Calculated properties

LDA on r2SCAN+rVV10 geometries predicts that a free-standing (001) film of 6 cation layers cut from monoclinic (P21/c) Hf0.5Zr0.5O2 (Hf and Zr in alternate planes, 2×1 cell, bare, doped with 2 N for O and 1 O vacancy per 53 Å² cell, dopants in the middle layers) (remark: not checked against measurements; the doped film is only metastable) has a N solution energy E_sol (NH3 as source, H2O as by-product) of 3.148 eV per N.
r2SCAN on r2SCAN+rVV10 geometries predicts that a vacuum-separated HfO2 (101) slab containing 6 cation planes and constructed from the tetragonal structure (space group P42/nmc) (indexed on a 3.6 × 3.6 × 5.2 Å cell, with 2 H2O taken up on each face, doped with 2 N for O and 1 O vacancy per 45 Å² cell, dopants in the outermost cation layer at the face with the lower vacuum level before doping) (remark: not checked against measurements; the doped film is only metastable) has a N solution energy E_sol (NH3 as source, H2O as by-product) of 1.479 eV per N.